First-principles data

At the r²SCAN with HSE06 band edges level, a fluorine substitutional on oxygen (F_O) in niobium(IV) oxide (NbO2) (space group I41/a) (16f site at (0.1, 0.4, 0.01), most favorable growth conditions for the defect) (remark: further charges may be stable) shows a formation energy at the VBM for charge state +1 of -0.64 eV and a formation energy at the VBM for charge state 0 of 0.62 eV. At the r2SCAN meta-GGA level, FeNiRh4In2 (space group P4/mmm) shows a resistivity × MFP, worst axis of 30.3 ×10⁻¹⁶ Ω m² and a current spin polarization of 89 %. At the HSE06 + spin-orbit coupling level, Y2GeNbN5 (space group Cmc21) shows a Seebeck coefficient along b at zero doping and T = 600 K of -66 μV/K and a Seebeck tensor component Scc at 900 K without doping of -44 μV/K. At the r²SCAN with HSE06 band edges level, a fluorine substitutional on selenium (F_Se) in Tb3ONSe2 (space group C2/m) (4i site, fractional coordinates 0.21, 0, 0.15, growth regime where this defect forms most readily) (remark: further charges may be stable) shows an E_form (EF at midgap) of 0.16 eV. According to r2SCAN meta-GGA, Ca3PtIn5 (space group P-62m) has a Vzz at the Pt nucleus of 14.5 ×10²¹ V/m² and an asymmetry parameter of the electric field gradient at Pt of 0.00. At the r²SCAN+rVV10 level, Sr4PaN4 (space group C2/m) shows a dNN(Pa–N) of 2.31 Å and a dNN(Sr–N) of 2.51 Å. According to GW (G0W0@r²SCAN), Hf2NiRuSb2 (space group I-42d) has a calculated min. direct gap of 1.03 eV, a calculated Eg^SOC of 0.74 eV and a calculated direct gap Eg,dir with spin-orbit coupling included of 1.03 eV. According to r²SCAN + spin-orbit coupling, CrAsS (space group Pca21) has an orbital moment per Cr atom (M ∥ c) of -0.014 μB and a Cr orbital moment for magnetization along the b axis of -0.014 μB. At the r2SCAN meta-GGA level, LuPt2Si (space group Pnma) shows a Vzz at the Pt nucleus of -15.8 ×10²¹ V/m² and an asymmetry parameter of the electric field gradient at Pt of 0.38. At the r²SCAN+rVV10 and r²SCAN level, bismuthinite (bismuth trisulfide) (space group Pnma) shows a conduction-band polaron mass of 0.69 m0. At the r²SCAN shifted to the HSE06 gap level, Ag2ZnZr2F14 (space group C2/m) shows a static refractive index n(0) of 1.69, an electronic dielectric constant of 2.88, an index of refraction n for 589 nm light of 1.78 and a V-number of 7.0. At the r2SCAN meta-GGA level, MgCN2 (space group R-3m) (at 600 K) shows a cutoff frequency for 50% of the phonon heat transport of 169 cm^-1 and a cutoff frequency for 90% of the phonon heat transport of 301 cm^-1.